Computed values

1. reaction Ru(acac)3* + O* → Ru(acac)2* + CH3C(O)2CHC(CH3)O* on Ru(0001) precovered with 5.0 O per nm², 1.59 nm² cell, acac: acetylacetonate: harmonic transition-state theory on optB88-vdW//rev-vdW-DF2 (remark: the same calculation in rev-vdW-DF2 missed its lab check on clean surfaces' barriers; the barrier may be far too high, as the path may not begin at the reactant's lowest pose; the barrier may be too low, as DFT didn't follow the whole path; DFT didn't follow the whole path; may be too fast, as any rise to the separated fragments isn't counted) log10 of the forward rate constant in s⁻¹ (200 °C, per site at unit coverages) -4.8, log10 of the forward rate constant in s⁻¹ (300 °C, per site at unit coverages) -1.8, log10 of the forward rate constant in s⁻¹ (400 °C, per site at unit coverages) 0.4
2. reaction Mo(N(CH3)2)* + H* → Mo* + HN(CH3)2* on Mo(111): harmonic transition-state theory on optB88-vdW//rev-vdW-DF2 (remark: the same calculation in rev-vdW-DF2 missed its lab check on barriers; a lower minimum lies just before the saddle) log10 of the forward rate constant in s⁻¹ (200 °C, per site at unit coverages) -3.3, log10 of the forward rate constant in s⁻¹ (300 °C, per site at unit coverages) -0.3, log10 of the forward rate constant in s⁻¹ (400 °C, per site at unit coverages) 1.8
3. the reaction CH2CCHC* → CHCCHC* + H* on Ni(111): harmonic transition-state theory on rev-vdW-DF2 (remark: this method missed its lab check on barriers) log10 of the forward rate constant in s⁻¹ (200 °C) 8.3, log10 of the forward rate constant in s⁻¹ (300 °C) 9.2, log10 of the forward rate constant in s⁻¹ (400 °C) 9.8, log10 of the backward rate constant in s⁻¹ (300 °C, per site at unit coverages) 5.7
4. decomposition of adsorbed acetylacetonate to CH3C(O)CC(CH3)O* and H* over Ir(111), acac: acetylacetonate: harmonic transition-state theory on rev-vdW-DF2 (remark: this method missed its lab check on barriers) log10 of the forward rate constant in s⁻¹ (200 °C) 9.4, log10 of the forward rate constant in s⁻¹ (300 °C) 10.2, log10 of the forward rate constant in s⁻¹ (400 °C) 10.7, log10 of the backward rate constant in s⁻¹ (300 °C, per site at unit coverages) 5.1
5. surface reaction N2_ads → 2 N_ads at the Co/Si-terminated (110) surface of CoSi2: harmonic transition-state theory on r2SCAN+rVV10//rev-vdW-DF2 (remark: the same calculation in rev-vdW-DF2 missed its lab check on barriers; a much lower path may exist) log10 of the forward rate constant in s⁻¹ (200 °C) -7.9, log10 of the forward rate constant in s⁻¹ (300 °C) -4.5, log10 of the forward rate constant in s⁻¹ (400 °C) -2.1, log10 of the backward rate constant in s⁻¹ (300 °C, per site at unit coverages) -6.6, log10 of the reaction probability per collision from the gas (300 °C) -14.2
6. reaction Ti(CH3CH(CH3)O)* → Ti* + CH3CH(CH3)O* on Al-terminated γ-TiAl(110): harmonic transition-state theory on rev-vdW-DF2 (remark: this method missed its lab check on barriers) log10 of the forward rate constant in s⁻¹ (200 °C) 1.7, log10 of the forward rate constant in s⁻¹ (300 °C) 3.6, log10 of the forward rate constant in s⁻¹ (400 °C) 5.0, log10 of the backward rate constant in s⁻¹ (300 °C, per site at unit coverages) 9.2
7. dissociation of adsorbed Br2 to 2 adsorbed Br atoms on the Si termination of tetragonal MoSi2(112): harmonic transition-state theory on rev-vdW-DF2 (remark: this method missed its lab check on barriers; the path may rise further; only an estimate, as no saddle converged) log10 of the forward rate constant in s⁻¹ (200 °C) 12.0, log10 of the forward rate constant in s⁻¹ (300 °C) 12.1, log10 of the forward rate constant in s⁻¹ (400 °C) 12.1, log10 of the backward rate constant in s⁻¹ (300 °C, per site at unit coverages) -10.5, log10 of the reaction probability per collision from the gas (300 °C) 0.0
8. dissociation of adsorbed Mo(NH)Cl2 into adsorbed Mo(NH)Cl and Cl on Mo/N-terminated β-Mo2N(001): harmonic transition-state theory on rev-vdW-DF2 (remark: this method missed its lab check on barriers) log10 of the forward rate constant in s⁻¹ (200 °C) 12.4, log10 of the forward rate constant in s⁻¹ (300 °C) 12.4, log10 of the forward rate constant in s⁻¹ (400 °C) 12.4, log10 of the backward rate constant in s⁻¹ (300 °C, per site at unit coverages) 9.0